First-principles data

r²SCAN run on Cd3S2Se (#71) finished: lowest optical phonon at the zone centre (negative if imaginary) = 61.86 cm⁻¹